Calculated properties

DFT-r2SCAN predicts that Hf<sub>5</sub>CoIn<sub>3</sub> in I4mm has a maximum local magnetic moment of 1.38 μB and an energy by which FM order is favored over the best competing order of 0.0 meV per magnetic atom.